Within GGA-PBEsol, GaAl2As3 (Imm2) (ε_[100] = -1.2%, uniaxial) is found to have a lattice constant a of 3.978 Å, a lattice constant b of 12.07 Å, a lattice constant c of 5.712 Å, a density of 4.220 g/cm³, a mean distance to the nearest neighbour of 2.454 Å and a shortest distance from Ga to its first shell of neighbours of 2.458 Å.
SnAs2S2Te2 (I-4m2) was studied in DFT-LDA, where its density of states within about 0.2 eV of the Fermi level equals 0.579 states/eV per atom.
Zn2GeP2I2 (C2) was studied in GGA-PBE, where its volume equals 28 Å³ per atom.
zinc tin nitride (ZnSnN2) (P-6m2) was studied in rev-vdW-DF2, where its formation energy equals 0.6 eV per atom.